PBEsol gives the scandium aluminum oxide Sc₃AlO (space group Cmmm) a lowest optical phonon at the zone centre (negative if imaginary) of 142.5 cm⁻¹, an electron-phonon coupling constant λ of 0.243 and an electrons' mean free path at 300 K of 5.933 nm.